Task: estimate the r2SCAN ΔSCF result for a complex of an oxygen interstitial and an oxygen interstitial in monoclinic ZrO₂ (charge -2, atom: Zr with 9 O at 2.08 to 2.74 Å, 2.1 Å from the defect) (remark: such values missed their lab check, which had only other elements).
Answer: Zr 3d core-level shift (CLS) referenced to the ideal bulk crystal -0.58 eV, initial-state Zr 3d binding-energy shift with respect to the pristine crystal -0.49 eV and final-state term of the Zr 3d CLS (referenced to the defect-free bulk) -0.09 eV